Calculated properties

In vacancy in the interfacial region of pseudomorphic In₀.₅Ga₀.₅As on InP(001), distance from interface 1 into In₀.₅Ga₀.₅As = 2.2 Å, 4 bonds to As
functional: hybrid DFT (HSE06)
remark: one site in one model; this method missed its lab check
isotropic part of the 75As hyperfine tensor at the atom with the largest spin, charge state -2: 223.3 MHz